Computed values

transition-state theory on ωB97M-V//r2SCAN+rVV10 predicts that Hf(NO3)4 adsorbed on methylated amorphous SiO₂ with 2.8 × 10¹⁴ Si-CH₃/cm² and 1.4 × 10¹⁴ OH/cm² (SiOCH model) (surface cell area 1.45 nm², p = 10 Pa) (remark: not checked against measurements; one patch of a glass that a learned potential made; the slab may have a lower form) has a log10 of the equilibrium fractional coverage by the intact molecule at 250 °C, ignoring reactions of -5.6.
r2SCAN with semicore states gives a Ga atom (bonded to 5 O at 1.88 to 2.00 Å) in low-density amorphous InGaZnO₄ (5.53 g/cm³) (non-defective cell, melt-quench realization 4) (remark: such values missed their lab check; a learned potential made the glass; the sign means little, as η is near 1) a ⁷¹Ga NMR quadrupolar coupling parameter C_Q of -6.5 MHz.
optB88-vdW//rev-vdW-DF2 predicts that the reaction of adsorbed Zn(C₂H₅) with adsorbed H to form adsorbed Zn and adsorbed C₂H₆ on Ru(0001) (remark: this method puts whole depositions too far uphill) has a ΔE of reaction with adsorbates at infinite separation of -0.17 eV.
DD-r2SCAN predicts that As on O's site in monoclinic HfO2 [P21/c] (on the O site with 3 Hf neighbours at a mean 2.08 Å, net spin 1 μB at charge 0 and 0 μB at charge -1) (remark: one charge is never the lowest (negative U); the host also self-traps holes; such values missed their lab check) has a vertical emission energy for radiative capture of a hole by the defect in charge state -1 of 3.00 eV and a vertical photoionization energy for hole emission from charge state 0 of 4.92 eV.